{"formula": "(112)-oriented ScCoGa5 surface", "sg": "P4/mmm", "case": "spin polarization neglected", "xc": "r²SCAN", "surface formation energy [J m-2]": 1.2}
{"formula": "L12 Pd3Au", "sg": "Pm-3m", "xc": "r²SCAN", "enthalpy of formation [eV per atom]": -0.1}
{"formula": "beta-zinc dichloride", "sg": "P21/c", "xc": "r2SCAN+rVV10", "shear elastic modulus [GPa]": 10, "Young's modulus [GPa]": 25}
{"formula": "RbKHf6Ti9C12O6", "sg": "P312", "xc": "r²SCAN", "shear elastic modulus [GPa]": 99, "Young's modulus [GPa]": 248}
{"formula": "GdAg8Hg15ZnB7Se32", "sg": "P2", "xc": "r2SCAN+rVV10", "cell volume per atom [A^3/atom]": 24}
{"formula": "cubic magnesium stannide", "xc": "HSE", "calculated minimum direct energy gap [eV]": 2.12, "calculated band gap with SOC [eV]": 0.00, "lab value": "smallest direct gap = 1.2 eV, band gap = 0.33 eV (C1)"}
{"formula": "(13-2)-oriented Nb7Mo2C8 surface", "sg": "C2/m", "xc": "r²SCAN", "work function φ [eV]": 3.8}
{"formula": "strontium monogermanide", "sg": "Pnma", "xc": "r²SCAN", "enthalpy of formation [eV per atom]": -0.7}
{"formula": "Cs16Ag7In8GaCl48", "sg": "Fm-3m", "xc": "HSEsol", "enthalpy of formation [eV per atom]": -1.6}
{"formula": "(211)-oriented LaIn3 surface", "sg": "Pm-3m", "xc": "r²SCAN", "work function φ [eV]": 3.6}
{"formula": "Sr4Ga6O12(O2)", "sg": "R3m", "case": "(11-23) surface plane", "xc": "r²SCAN", "remark": "perhaps lowered by a distortion", "surface formation energy [J m-2]": 1.1}
{"formula": "PbZnO2", "sg": "P-3m1", "xc": "HSE", "calculated minimum direct energy gap [eV]": 3.83}
{"formula": "W4Pd2C3", "sg": "P63/mmc", "xc": "r²SCAN", "density ρ [g cm⁻³]": 15.00, "decomposition energy ΔEd (compound minus competing phases) [meV atom⁻¹]": 44, "cohesion energy [eV per atom]": 7.09, "density of states at the Fermi level [per eV per atom]": 0.49}
{"formula": "Na2Mg5HfTa4Ru4", "sg": "P4mm", "xc": "r²SCAN", "enthalpy of formation [eV per atom]": -0.3}
{"formula": "RbNi3In4", "sg": "R-3m", "xc": "r2SCAN+rVV10", "magnetization M [μ_B/atom]": 0.0}
{"formula": "CsAgHfSe3", "sg": "P21/m", "xc": "a fit to the RPA's screening (on r2SCAN's bands)", "inverse screening length [Å⁻¹]": 1.22}